DFT results

At the DD-r2SCAN level, a complex of a substitutional Au dopant and a substitutional Se dopant in silicon (Si) (total magnetic moment 1 μB for q = 0 and 0 μB for q = -1) (remark: such barriers missed their lab check, and real ones can be far lower) shows a Marcus capture barrier (electron capture at charge 0) of 0.00 eV and a Marcus capture barrier (hole capture at charge -1) of 1.28 eV.
At the DD-r2SCAN level, Cd on Ga's site in beta-Ga2O3 (space group C2/m) (on the Ga site with 6 O neighbours at a mean 2.00 Å, net spin 2 μB at charge +1 and 1 μB at charge 0) (remark: such barriers missed their lab check, and real ones can be far lower) shows a Marcus capture barrier (electron capture at charge +1) of 2.24 eV.